Within rev-vdW-DF2, the CF3C(O)CC(O)CFO/Cu(111) adsorption system is found to have a minimum adsorbate–surface O–Cu distance of 2.03 Å, a minimum adsorbate–surface C–Cu distance of 2.06 Å, a maximum O-C bond length within the adsorbate of 1.32 Å, a maximum C-F bond length within the adsorbate of 1.36 Å and a length of the longest C-C bond within the adsorbed species of 1.55 Å.